Computed values

At the SOGGA level, Sn3As2SeS5 (P1, no. 1) (+1% (010) biaxial strain) shows a cell volume per atom of 24.5 Å³/atom.
At the B3LYP+SOC level, Rb2CdF2Br2 (I4/mmm, no. 139) shows a cell volume per atom of 27.6 Å³/atom.
According to DFT-PBEsol, YSi (yttrium monosilicide) (P2_1/m, no. 11) has a N(E) within ~0.4 eV of EF of 0.541 states/eV per atom, a G_VRH of 69.74 GPa, a Hill Young's modulus EH of 168.4 GPa, an isotropic Poisson ratio (VRH) of 0.207, a longitudinal wave speed cL in a polycrystal of 6.400 km/s and a transverse elastic wave velocity in the polycrystal of 3.888 km/s.
At the HSE12 level, MgMoN2 (P6_3/mmc, no. 194) (+2% (0001) biaxial strain) shows a calculated minimum direct band gap of 2.517 eV.
At the DFT-r2SCAN level, delafossite ScCuO2 (R-3m, no. 166) (uniaxial strain ε = -0.8% along [1-100]) shows an E_strain of 0.476 meV per atom and a uniaxial stress (tension positive) of -1.500 GPa.
According to DFT (LDA), BaBiAsO6 (P312, no. 149) has a cell volume per atom of 14.9 Å³/atom.
At the SevenNet-l3i5 (machine-learned potential) level, Sc2ZnIn (P4/mmm, no. 123) shows a formation enthalpy of -0.42 eV atom⁻¹.
At the DFT-r2SCAN level, BaP3 (C2/m, no. 12) (+1% (100) biaxial strain) shows a calculated energy band gap of 0.82 eV.
According to GFN1-xTB (tight binding), ordered PbSe0.5Te0.5 (P4/nmm, no. 129) (+0.8% (001) biaxial strain) (remark: without LO-TO splitting) has a highest optical phonon frequency at Γ of 168 cm^-1.
At the TPSSh level, Mg2Zn2STe2Se (Pm) shows a calculated minimum direct band gap of 1.729 eV.
According to SevenNet-0 (machine-learned potential), ω-Zr (P6/mmm) has a minimum optical phonon frequency ω_min at the Γ point (imaginary modes negative) of -46.58 cm^-1.
At the DFT (LDA) level, MnGa (Pm-3m, no. 221) shows a net spin moment of 0.84 μB/atom.
According to DFT-r2SCAN, In4AuCu (I422) has a N(E) within ~0.2 eV of EF of 0.370 states/eV per atom.
At the DFT-HSE06 level, Zr3W3Ge2Si (P-62m, no. 189) shows a calculated energy band gap of 0.00 eV.
At the DFT-r2SCAN level, AlIn3Sb4 (P-43m) shows a ρ of 5.298 g/cm³, a ⟨dNN⟩ of 2.748 Å, an a-axis length of 6.456 Å, an average bond length from In to its 4 closest atoms of 2.829 Å and an average bond length from Al to its 4 closest atoms of 2.699 Å.
At the MACE-MPA-0 (machine-learned potential) level, Ca2HfSe4 (I4/mmm) (remark: without LO-TO splitting) shows a highest optical phonon frequency at Γ of 243 cm^-1.